First-principles data

methyl-functionalized amorphous SiO2 (model of SiOCH) with 2.8 Si-CH3/nm² and 1.4 OH/nm², (diethylamino)trimethylsilane adsorbed, 1.45 nm² of surface per supercell by transition-state theory on r2SCAN+rVV10 (remark: not checked against measurements; one patch of a glass that a learned potential made; the slab may have a lower form) → Arrhenius desorption activation energy of the intact molecule at 250 °C 0.79 eV, log10(A_des / s⁻¹) for molecular desorption at 250 °C 18.8, log10(k_des/s⁻¹) for molecular desorption at 150 °C 9.4, log10(k_des/s⁻¹) for molecular desorption at 250 °C 11.3, log10(k_des/s⁻¹) for molecular desorption at 350 °C 12.5
a-HfO2 (6.7 OH/nm²), tetrakis(dimethylamido)zirconium adsorbed, 1.19 nm² of surface per supercell by transition-state theory on ωB97M-V//r2SCAN+rVV10 (remark: not checked against measurements; one patch of a glass that a learned potential made) → Arrhenius desorption activation energy of the intact molecule at 250 °C 0.91 eV, log10(k_des/s⁻¹) for molecular desorption at 150 °C 9.0, log10(k_des/s⁻¹) for molecular desorption at 250 °C 11.1, log10(k_des/s⁻¹) for molecular desorption at 350 °C 12.5
bare Mo(110) surface, MoO2Cl2 adsorbed on a full inhibitor layer of methoxytrimethylsilane (bound by SiMe3(OMe) → SiC4H11O* + ½ H2; 2.6 per nm²), less one molecule per cell,, 1.54 nm² of surface per supercell by transition-state theory on r2SCAN+rVV10 (remark: not checked against measurements; with estimated vibrations) → Arrhenius desorption activation energy of the intact molecule at 400 °C 5.41 eV, log10(A_des / s⁻¹) for molecular desorption at 400 °C 18.2, log10(k_des/s⁻¹) for molecular desorption at 250 °C -34.0, log10(k_des/s⁻¹) for molecular desorption at 400 °C -22.3, log10(k_des/s⁻¹) for molecular desorption at 550 °C -15.0
bare Cu(111) surface, HfCl4 adsorbed on a full inhibitor layer of pyrrole (bound by pyrrole → C4H4N* + ½ H2; 4.0 per nm²), less one molecule per cell,, 1.48 nm² of surface per supercell by transition-state theory on optB88-vdW//r2SCAN+rVV10 (remark: not checked against measurements; the inhibitors move aside, over an unknown barrier; with estimated vibrations) → Arrhenius desorption activation energy of the intact molecule at 250 °C 1.76 eV, log10(k_des/s⁻¹) for molecular desorption at 150 °C -4.1, log10(k_des/s⁻¹) for molecular desorption at 250 °C -0.1, log10(k_des/s⁻¹) for molecular desorption at 350 °C 2.6
amorphous Si3N4 film surface with NH2 and NH site densities of 4.3 and 4.3 nm⁻², respectively, bis(cyclopentadienyl)ruthenium adsorbed on a full inhibitor layer of butanal (bound by butanal → C4H8O*; 0.9 per nm²), 1.16 nm² of surface per supercell by transition-state theory on HSE06-D3(BJ)//r2SCAN+rVV10 (remark: not checked against measurements; one patch of a glass that a learned potential made; the slab has a lower form; with estimated vibrations) → Arrhenius desorption activation energy of the intact molecule at 250 °C 0.88 eV, log10(k_des/s⁻¹) for molecular desorption at 150 °C 5.8, log10(k_des/s⁻¹) for molecular desorption at 250 °C 7.8, log10(k_des/s⁻¹) for molecular desorption at 350 °C 9.2
monoclinic ZrO2(-111), hydroxylated (4.5 bridging OH per nm²), dicarbonyl(cyclopentadienyl)(ethyl)ruthenium adsorbed, 1.33 nm² of surface per supercell by transition-state theory on r2SCAN+rVV10 (remark: not checked against measurements) → Arrhenius desorption activation energy of the intact molecule at 250 °C 0.84 eV, log10(A_des / s⁻¹) for molecular desorption at 250 °C 18.7, log10(k_des/s⁻¹) for molecular desorption at 150 °C 8.6, log10(k_des/s⁻¹) for molecular desorption at 250 °C 10.6, log10(k_des/s⁻¹) for molecular desorption at 350 °C 11.9, log10(k_des/s⁻¹) for molecular desorption at 450 °C 12.8
bare Ru(0001) surface, tricarbonyl(trimethylenemethane)ruthenium adsorbed on a full inhibitor layer of thiophene (bound by thiophene → C4H4S*; 2.5 per nm²), 1.57 nm² of surface per supercell by transition-state theory on rev-vdW-DF2//r2SCAN+rVV10 (remark: not checked against measurements; with estimated vibrations) → Arrhenius desorption activation energy of the intact molecule at 250 °C 0.58 eV, log10(k_des/s⁻¹) for molecular desorption at 150 °C 10.6, log10(k_des/s⁻¹) for molecular desorption at 250 °C 11.9, log10(k_des/s⁻¹) for molecular desorption at 350 °C 12.8
bare W(110), MoCl5 adsorbed on a full inhibitor layer of tris(dimethylamino)(methyl)silane (bound by SiMe(NMe2)3 → SiC5H15N2* + C2H6N*; 1.3 per nm²), 1.48 nm² cell by transition-state theory on optB88-vdW//r2SCAN+rVV10 (remark: not checked against measurements; the inhibitors move aside, over an unknown barrier; with estimated vibrations) → Arrhenius desorption activation energy of the intact molecule at 400 °C 2.72 eV, log10(k_des/s⁻¹) for molecular desorption at 250 °C -7.6, log10(k_des/s⁻¹) for molecular desorption at 400 °C -1.7, log10(k_des/s⁻¹) for molecular desorption at 550 °C 2.0